crystal & symmetry & method & result \\
\hline
tetragonal CaGa$_6$Pd & P4/mmm & DFT-r2SCAN & Pd 4d PDOS per atom integrated over occupied states 9.2; normalized first moment of the occupied Pd 4d projected density of states about E$_F$ -4.05 eV; Ga 4s PDOS per atom integrated over occupied states 1.1; normalized first moment of the occupied Ga 4s projected density of states about E$_F$ -6.83 eV; Ga 4p PDOS per atom integrated over occupied states 2.2; normalized first moment of the occupied Ga 4p projected density of states about E$_F$ -3.64 eV \\
tetragonal Bi$_2$O$_4$Pd & P4/ncc & DFT-r2SCAN & Bi 6s PDOS per atom integrated over occupied states 1.7; barycentre of the filled part of the Bi 6s band referenced to the valence band edge E$_v$ -10.22 eV; Bi 6p PDOS per atom integrated over occupied states 1.4; barycentre of the filled part of the Bi 6p band referenced to the valence band edge E$_v$ -5.19 eV; Pd 4d PDOS per atom integrated over occupied states 8.6; barycentre of the filled part of the Pd 4d band referenced to the valence band edge E$_v$ -2.91 eV \\
hexagonal AgMg$_5$Pd$_3$ & P6$_3$/mcm & DFT-r2SCAN & Pd 4d PDOS per atom integrated over occupied states 9.7; normalized first moment of the occupied Pd 4d projected density of states about E$_F$ -3.09 eV; Ag 4d PDOS per atom integrated over occupied states 9.9; normalized first moment of the occupied Ag 4d projected density of states about E$_F$ -5.29 eV \\
monoclinic O$_6$PaRa$_2$Sr & C2/m & DFT-r2SCAN & Pa 6d PDOS per atom integrated over occupied states 1.8; normalized first moment of the occupied Pa 6d projected density of states about E$_F$ -2.58 eV; Pa 5f PDOS per atom integrated over occupied states 1.6; normalized first moment of the occupied Pa 5f projected density of states about E$_F$ -1.44 eV; O 2p PDOS per atom integrated over occupied states 4.9; normalized first moment of the occupied O 2p projected density of states about E$_F$ -1.55 eV \\